Computed values

According to r2SCAN+rVV10, the reaction O-AlMeCl* + NH3 → O-AlCl(NH2)* + CH4 (co-reactant's ligand exchange; following O-H* + AlMe2Cl → O-AlMeCl* + CH4; the grafted Al is bonded to one O and one OH of the surface) on α-cristobalite SiO$_2$(101) with single silanols (one OH per surface Si) at 4.9 per nm² (1.63 nm² surface cell) (remark: this method missed its lab check on barriers; the saddle covers only part of the step) has an activation barrier relative to the adsorbed state of 1.29 eV, a transition-state energy relative to the separated reactants of 0.03 eV and a reverse activation energy from the adsorbed products of 1.09 eV. At the LAK on r2SCAN geometries level, an O atom (bonded to 3 Ga; 3.49 Å from the defect) at an O vacancy (charge +2; the missing O was bonded to 2 Ga and 1 Zn; nearest metals Zn at 2.6 Å, Ga at 2.9 Å, Ga at 3.0 Å, Ga at 3.1 Å and Ga at 3.2 Å) in amorphous Ga-Zn oxide (Ga:Zn = 2:1) (remark: such values missed their lab check; a learned potential made the glass) shows a ¹⁷O quadrupole coupling constant (C_Q) of 4.08 MHz. At the optB88-vdW//rev-vdW-DF2 level, the adsorbed-state conversion of Ti(NH)Cl$_4$ into Ti(HCl)NCl$_3$ on (100)-oriented TiN with nitrogen/titanium surface termination (remark: this method puts whole depositions too far uphill) shows a reaction energy relative to isolated adsorbed species, without coadsorbate interactions of 1.40 eV. According to transition-state theory on optB88-vdW//r2SCAN+rVV10 (no better than guessing on published processes), the initial uptake of HfCl4 after the inhibitor 2,2,6,6-tetramethyl-3,5-heptanedione (enol) (100 Pa; a full layer wherever it stays) on clean Ru(0001) vs. amorphous HfO$_2$ with 6.7 OH/nm² (partial pressure of the precursor: 10 Pa) (remark: r2SCAN+rVV10 missed its lab check on sticking probabilities; first steps on ideal surfaces, not a film's selectivity; one patch of a glass that a learned potential made; the limits are for a further step that takes 1 s or no time; this approach missed its lab check on selectivity; uptake on Ru(0001) is rough) has a lower bound on the uptake rate on Ru(0001) relative to that on HfO$_2$ at 150 °C, as log10 of 4.2, a lower bound on the uptake rate on Ru(0001) relative to that on HfO$_2$ at 250 °C, as log10 of 4.4, an upper end of the range of log10(rate on Ru(0001) / rate on HfO$_2$) for uptake at 150 °C of 7.1 and an upper end of the range of log10(rate on Ru(0001) / rate on HfO$_2$) for uptake at 250 °C of 8.8.